First-principles data

Calculations on a C atom (in C2F3O2; bonded to 3 F and C) of the adsorbed product of the step OH* + CF3COOH → O2CCF3* + H2O on α-cristobalite SiO₂(101) surface with 4.9 single silanol groups per nm² (surface concentration Γ = 0.61 nm⁻²) with r2SCAN on r2SCAN+rVV10 geometries (remark: the product may have lower forms) yield a ground-state q_Bader(C) of 1.89 e, a Bader charge on C in the core-hole state, including the charge of the hole of 0.94 e and an adsorbate's uptake of Bader electrons in response to core ionisation (overstates the charge transfer) of 0.08.

Calculations on a C atom (bonded to 3 H and N; 1.5 Å above the adsorbate-free surface's top heavy atom) of intact adsorbed Sn(NMe2)4 on Ru(0001) with a quarter monolayer of atomic oxygen adsorbed at hcp hollows in a (2×2) arrangement (surface concentration Γ = 0.99 nm⁻²) with r2SCAN on r2SCAN+rVV10 geometries (remark: at best metastable, as a reacted form is lower; a bond of the surface opens) yield a ground-state q_Bader(C) of 0.31 e, a Bader charge on C in the core-hole state, including the charge of the hole of -0.77 e and an adsorbate's uptake of Bader electrons in response to core ionisation (overstates the charge transfer) of 0.60.